crystal & system & theory & remark & avg. F bond length (F CN = 2, higher-E_vac side) [Å] & avg. F Bader charge (bound to 2 cations, higher-E_vac face) [e] & avg. O bond length (O CN = 2, higher-E_vac side) [Å] & avg. O Bader charge (bound to 2 cations, higher-E_vac face) [e] \\
\hline
free-standing Hf0.5Zr0.5O2 slab (parent phase: tetragonal P42/nmc, orientation: (001), cation layers: 8) & indexed with a = 3.6 Å, b = 3.6 Å, c = 5.2 Å, Hf and Zr on alternating planes, each surface with 2 × (2 F in place of one O) per 26 Å² & r²SCAN+rVV10 & not checked against measurements; it may have no barrier to the lower form; only metastable & 2.10 & -0.74 & 1.93 & -1.15 \\